Computed values

Within r2SCAN+rVV10, a film of tetragonal BaNb7O9(001) on InSe(0001) [P63/mmc] is found to have a shortest interatomic distance across the interface of 3.23 angstrom and an interface dipole potential of -2.95 eV. Within HSE06 with r2SCAN's spin-orbit shift, monolayer MoSeTe stacked on monolayer PtTeSe is found to have a calculated E_g(PtTeSe) of 1.131 eV and a calculated E_g(MoSeTe) of 1.592 eV. Within r2SCAN+rVV10, a film of tetragonal Ca4As2O(001) on cubic SrSe(100) is found to have a W_sep of 1.20 J/m^2, a shortest interatomic distance across the interface of 2.86 angstrom and an interface dipole potential of -0.07 eV. Within r2SCAN+rVV10, Fm-3m PbS(100) on Pbam PbZrO3(001) is found to have a W_sep of 1.27 J/m^2, a shortest interatomic distance across the interface of 2.62 angstrom and an interface dipole potential of 0.29 eV. Bi on Cd2SeTe(110) was studied in DFT (r2SCAN), where its interfacial energy γ equals 0.43 J/m^2. the Ir(001)–Nb2C(01−11) interface was studied in r2SCAN+rVV10 (remark: this method failed its lab check), where its W_sep equals 5.23 J/m^2, its W_adh (upper limit 2 × metal surface energy) equals 5.23 J/m^2 and its contact angle equals 62 °. Within r2SCAN with HSE06 band edges, a crystalline Mo3W electrode on a-ZrO2, with 2 interfacial O atoms per nm² (remark: a learned potential made the glass; doubtful) is found to have a p-type barrier height of 3.969 eV. Within DFT (r2SCAN), the ZnO(000-1)–VP interface is found to have an interfacial energy γ of -0.72 J/m^2. Within r2SCAN+rVV10 with HSE06 band edges, tetragonal PbTiO3(100) on a monoclinic SrNb2O6(011) substrate is found to have a barrier height for holes going from PbTiO3 to SrNb2O6 of 1.27 eV and a barrier height for electrons going from SrNb2O6 to PbTiO3 of -0.38 eV. Within r2SCAN+rVV10, a film of tetragonal Bi2OS2(001) on tetragonal BaSrTi2O6(110) [perovskite (100)] is found to have a W_sep of 1.23 J/m^2, a shortest interatomic distance across the interface of 2.60 angstrom and an interface dipole potential of -0.06 eV. Within hybrid DFT (HSE06), S in place of Si at the interface of TiSi(111) on Si(001) (1.12×10¹⁴ per cm²) (remark: a lone dopant may differ; an idealized interface; the same calculation in r2SCAN failed its lab check) is found to have a segregation energy from bulk TiSi of -1.17 eV and a ΔSBH for electrons (doped − undoped) of -0.05 eV. Within DFT (r2SCAN), a largely disordered Hf3Ba electrode on a-ZrO2, with 2 interfacial O atoms per nm² (remark: a learned potential made the glass; this method failed its lab check) is found to have an EWF of 3.667 eV. Fd-3m YNi2(100) on I4/mmm Na2HgO2(001) was studied in r2SCAN+rVV10 with HSE06 band edges (remark: this method failed a lab check: a barrier's change between two metals on one substrate), where its n-type barrier height equals 0.14 eV and its p-type barrier height equals 2.65 eV. Pnma TaVO5(100) on R-3m Sr3P2O8(01-12) was studied in r2SCAN+rVV10, where its W_sep equals 1.04 J/m^2, its shortest interatomic distance across the interface equals 2.05 angstrom and its interface dipole potential equals 2.04 eV. Within r2SCAN with HSE06 band edges, a crystalline TaAlN2 electrode on a-ZrO2, with 4.5 interfacial O atoms per nm² (remark: a learned potential made the glass; doubtful) is found to have a p-type barrier height of 4.166 eV. Within r2SCAN+rVV10 with HSE06 band edges, the Pb(111)–SnO2(101) interface is found to have an n-type barrier height of -0.22 eV. a film of hexagonal Zr5Si3(10-10) on orthorhombic HfSi2(021) was studied in r2SCAN+rVV10, where its W_sep equals 3.21 J/m^2, its shortest interatomic distance across the interface equals 2.48 angstrom and its Φ(Zr5Si3) − Φ(HfSi2) equals -1.25 eV. the 6H-SiC(000-1)–Rh2Sn interface was studied in DFT (r2SCAN), where its interfacial energy γ equals 0.76 J/m^2. the Pt(111)–ScN(001) interface was studied in r2SCAN+rVV10 (remark: this method failed its lab check), where its W_sep equals 2.13 J/m^2, its W_adh (upper limit 2 × metal surface energy) equals 2.13 J/m^2 and its contact angle equals 89 °. a film of rhombohedral TlBiTe2(10-14) on orthorhombic Ca2Si(100) was studied in r2SCAN+rVV10, where its W_sep equals 0.93 J/m^2, its shortest interatomic distance across the interface equals 2.75 angstrom and its interface dipole potential equals 1.65 eV. C2/m Lu2Si2O7(110) on Pnma MoO3(100) was studied in r2SCAN+rVV10 with HSE06 band edges, where its barrier height for holes going from Lu2Si2O7 to MoO3 equals 1.98 eV and its barrier height for electrons going from MoO3 to Lu2Si2O7 equals 5.50 eV. orthorhombic LaYO3(100) on a cubic InP(110) substrate was studied in r2SCAN+rVV10 with HSE06 band edges, where its barrier height for holes going from LaYO3 to InP equals -1.83 eV and its barrier height for electrons going from InP to LaYO3 equals 3.15 eV. Within r2SCAN+rVV10, a film of hexagonal MoN(10-10) on cubic LuMg(100) is found to have a W_sep of 3.54 J/m^2, a shortest interatomic distance across the interface of 2.19 angstrom and a Φ(MoN) − Φ(LuMg) of 1.00 eV. a-Ga0.5Ta0.5O1.45N0.36 on GaN was studied in r2SCAN with hybrid band edges (remark: a learned potential made the glass), where its valence band offset (hole barrier) equals 0.141 eV. Within r2SCAN+rVV10, a film of orthorhombic PtSi(101) on cubic perovskite KMgH3(110) is found to have a shortest interatomic distance across the interface of 1.64 angstrom and an interface dipole potential of 1.25 eV. Within r2SCAN with HSE06 band edges, the AlGaN2(000-1)–MgIn interface (remark: this method failed its lab check) is found to have an n-type barrier height of 1.42 eV and a p-type barrier height of 2.76 eV. Within a dielectric-dependent hybrid + spin-orbit coupling, β-AlIn0.5Ga0.5O3/β-Ga2O3 on β-AlIn0.5Ga0.5O3(−201) is found to have a barrier height for electrons going from β-AlIn0.5Ga0.5O3 to β-Ga2O3 of -0.408 eV, a calculated E_g(β-AlIn0.5Ga0.5O3) of 5.141 eV and a calculated E_g(β-Ga2O3) of 4.869 eV. Within r2SCAN+rVV10, a film of orthorhombic BaPdS2(110) on tetragonal AgAlSe2(110) is found to have a W_sep of 0.62 J/m^2, a shortest interatomic distance across the interface of 2.31 angstrom and an interface dipole potential of -1.98 eV. a crystalline MoZrC2 electrode on a-HfSiO4, with 2 interfacial O atoms per nm² was studied in DFT (r2SCAN) (remark: a learned potential made the glass), where its separated-electrode WF equals 4.471 eV and its work of separation W_sep without relaxation equals 1.918 J/m^2. the AlxGa1−xN (x = 0.625)/AlxGa1−xN (x = 0.0625) heterojunction, strained to Al0.0625Ga0.9375N (0001) was studied in HSE06 + spin-orbit coupling (remark: this method failed a lab check: barrier for holes), where its barrier height for holes going from Al0.625Ga0.375N to Al0.0625Ga0.9375N equals -0.327 eV. Within r2SCAN with HSE06 band edges, the AlAs(001)–Ir interface (remark: this method failed a lab check: a barrier's change between two contacts on one III–V crystal; this method failed a lab check: a barrier's change between two nitrides or other such compounds on Si or Ge) is found to have an n-type barrier height of 0.94 eV and a p-type barrier height of 1.05 eV. chalcopyrite MgGeAs2(100) on a trigonal PtS2(0001) substrate was studied in r2SCAN+rVV10 with HSE06 band edges, where its barrier height for holes going from MgGeAs2 to PtS2 equals -0.11 eV and its barrier height for electrons going from PtS2 to MgGeAs2 equals 0.20 eV.